DFT results

Crystal; Symmetry; Theory; E_f [eV atom⁻¹]
Ga3NPAs; Cm, no. 8; MACE-MPA-0 (machine-learned potential); -0.26